First-principles data

crystal & space group & system & functional & result \\
\hline
InZnCa$_4$ & C2/c & - & r2SCAN & interband ε$_2$ at 3 eV 4.0; interband ε$_2$ at 5 eV 3.6 \\
AlLuO$_3$ & P6$_3$/mmc & - & r2SCAN & average Bader volume of Lu 11.2 Å3; average Bader volume of Al 3.7 Å3; average Bader volume of O 13.9 Å3 \\
SnIn$_4$AgS$_8$ & R3m & recoil-free γ-ray resonance absorption by tin-119 & r2SCAN & Sn isomer shift relative to CaSnO$_3$ or SnO$_2$ 2.37 mm/s; quadrupole splitting ΔE$_Q$ of Sn 0.18 mm/s; electric field gradient V$_{zz}$ at Sn -2.15 ×10²¹ V/m²; electric field gradient asymmetry η at the tin nucleus 0.00 \\
SnAg$_2$Sb & C2/m & - & r2SCAN & interband ε$_2$ at 3 eV 14; interband ε$_2$ at 5 eV 4.3 \\
Cu$_5$RhY$_6$ & Cmmm & - & r2SCAN & Y 4d PDOS at E$_F$ (states/eV/Y atom) 0.78; Rh 4d PDOS at E$_F$ (states/eV/Rh atom) 0.32; Cu 3d PDOS at E$_F$ (states/eV/Cu atom) 0.12 \\
Zn$_2$CuF$_6$ & P4$_2$/mnm & - & r2SCAN+U & heat of formation -2.35 eV/atom \\
PdNiTi$_4$ & P4/mmm & - & r2SCAN & Ti 3d PDOS at E$_F$ (states/eV/Ti atom) 0.62; Ni 3d PDOS at E$_F$ (states/eV/Ni atom) 0.40; Pd 4d PDOS at E$_F$ (states/eV/Pd atom) 0.23 \\
MnF$_4$ & P2$_1$/c & - & r2SCAN+U+rVV10 & calculated direct gap E$_g$^dir 2.84 eV \\